When AlB5N6 (P-62m) is calculated with vdW-DF-C09 (remark: doubtful: it includes the strain energy of another functional's geometry), the formation energy from the elements is -1.4 eV per atom.

When NaLiTiCoO4 (Cm) is calculated with GGA-PBE, the formation energy from the elements is -2.0 eV per atom.

When Rb2S (Fm-3m) is measured, the formation enthalpy is -83.2 kcal/mol (298 K). When antifluorite dirubidium sulfide (Fm-3m) is calculated with r2SCAN+D3(BJ) (remark: doubtful: it includes the strain energy of another functional's geometry), the formation energy from the elements is -1.3 eV per atom.

When SnSi6C7 (R3m) is calculated with GGA-PBEsol, the formation energy from the elements is 0.0 eV per atom.

We ran PET-OMAD-S (machine-learned potential) on Sc4AlN5 (C2/m) and found that its formation energy from the elements is -1.9 eV per atom.

When Cs2Pb2Br3Cl3 (Fmmm) is calculated with MACE-MPA-0+D3(BJ) (machine-learned potential), the formation energy from the elements is -1.6 eV per atom.

We ran PET-OMat-S (machine-learned potential) on PdNi3Ge2Si2 (Pm) and found that its formation energy from the elements is -0.4 eV per atom.

When AgPbSn (Fmmm) is calculated with LDA (remark: doubtful: it includes the strain energy of another functional's geometry), the formation energy from the elements is 0.0 eV per atom.

We ran LDA on an atomically thin sheet of 3R-moly disulfide (R3m) (1-layer-thick film) (remark: doubtful: it includes the strain energy of another functional's geometry) and found that its formation energy from the elements is -1.0 eV per atom.

We ran LDA on HfNbCN (R3m) (remark: doubtful: it includes the strain energy of another functional's geometry) and found that its formation energy from the elements is -1.3 eV per atom.

We ran GGA-PBE on Re3MoSb2S4 (Pm) and found that its formation energy from the elements is -0.2 eV per atom.

We ran GGA-PBE on Ba2Sr2HfZr3O12 (P-1) and found that its formation energy from the elements is -3.3 eV per atom.

When Hf3Ti (Imm2) is calculated with PET-MAD-S 1.6 (machine-learned potential), the formation energy from the elements is 0.0 eV per atom.

We ran GGA-PBE on Zn2SSe (R3m) (remark: doubtful: it includes the strain energy of another functional's geometry) and found that its formation energy from the elements is -0.7 eV per atom.

We ran GGA-PBE on Nb3VC2 (P3m1) and found that its formation energy from the elements is -0.5 eV per atom.

Experimentally, AuSn (P63/mmc) has a formation enthalpy of -30.1 kJ/mol (NiAs type, 298 K). When NiAs-type AuSn is calculated with r²SCAN (remark: doubtful: it includes the strain energy of another functional's geometry), the formation energy from the elements is -0.1 eV per atom.

We ran revPBE+D3(BJ) on NaBiSe2 (Fd-3m) (remark: doubtful: it includes the strain energy of another functional's geometry) and found that its formation energy from the elements is -0.8 eV per atom.

When Sn3SSe5 (P31m) is calculated with r2SCAN+rVV10 (remark: doubtful: it includes the strain energy of another functional's geometry), the formation energy from the elements is -0.5 eV per atom.

When an atomically thin sheet of BiSbSeTe2 (R3m) (1-layer-thick film) is calculated with PBE+D3(BJ), the formation energy from the elements is -0.2 eV per atom.

When WMoN2 (P3m1) is calculated with GGA-PBEsol, the formation energy from the elements is -0.3 eV per atom.

When In4P3As (Cm) is calculated with r²SCAN, the formation energy from the elements is -0.4 eV per atom.

We ran r²SCAN on SnWO5 (Cm) (remark: doubtful: it includes the strain energy of another functional's geometry) and found that its formation energy from the elements is -2.0 eV per atom.

We ran GGA-PBEsol on PdSeS (Pca21) and found that its formation energy from the elements is -0.3 eV per atom.

When an atomically thin sheet of InGaSeTe (P3m1) (1-layer-thick film) is calculated with PBE+D3(BJ), the formation energy from the elements is -0.3 eV per atom.

When Ge7C (P-43m) is calculated with rSCAN, the formation energy from the elements is 0.3 eV per atom.

When an atomically thin sheet of chromic bromide (CrBr3) is calculated with WC (remark: doubtful: it includes the strain energy of another functional's geometry), the formation energy from the elements is -1.0 eV per atom.

When an atomically thin sheet of Sc4SeTeS4 is calculated with r²SCAN (remark: doubtful: it includes the strain energy of another functional's geometry), the formation energy from the elements is -1.8 eV per atom.

We ran PET-MAD-S 1.6 (machine-learned potential) on Ca12N4AsP3 (Pm) and found that its formation energy from the elements is -1.3 eV per atom.

When VNbO4 (P-421m) is calculated with RPBE (remark: doubtful: it includes the strain energy of another functional's geometry), the formation energy from the elements is -2.4 eV per atom.

When CdHgSSe (R3m) is calculated with PBE+D3 (remark: doubtful: it includes the strain energy of another functional's geometry), the formation energy from the elements is -0.5 eV per atom.

When InN (P63mc) is measured, the formation enthalpy is -4.8 kcal/mol (298 K). When rock-salt indium mononitride (Fm-3m) is calculated with r²SCAN, the formation energy from the elements is 0.1 eV per atom.

When RuPtGeSi (P21) is calculated with GGA-PBEsol (remark: doubtful: it includes the strain energy of another functional's geometry), the formation energy from the elements is -0.5 eV per atom.